formula  symmetry  system  theory  remark  formation energy [eV]
Co1 H1 O2  R-3m  v_O^{0} defect, 64-atom supercell, referenced to the pure elements  HSE06  doubtful: it includes the strain energy of another functional's geometry  3.4
ScZn3GaO6  R3m  neutral Zn vacancy (site 3 of 3), 33-atom cell, from the pure elements  HSE06  doubtful: it includes the strain energy of another functional's geometry  7.1
Ca3Bi2Sb  P-31m  neutral Bi vacancy, 36-atom cell, from the pure elements  PET-OMAD-S+D3(BJ) (machine-learned potential)  -  1.3
Nb2Fe  I4/mmm  neutral Fe vacancy, 27-atom cell, Nb-rich  HSE06  doubtful: it includes the strain energy of another functional's geometry  2.0
C2 Si1 Ta2 V1  I4mm  Va_Si^{0} defect, 30-atom supercell, referenced to the pure elements  PBEsol  -  1.7
Ag1 Ge2 Y2  P4/mbm  Ag_Y^{0} defect, 30-atom supercell, referenced to the pure elements  PET-OMat-S (machine-learned potential)  -  2.5
C1 In2 Ni6  P4/mmm  v_Ni^{0} defect (13-fold site), 36-atom supercell, referenced to the pure elements  r2SCAN+rVV10  -  1.1
Ni3 Sc2 Si1  P63/mmc  v_Sc^{0} defect, 36-atom supercell, referenced to the pure elements  PBEsol  -  2.2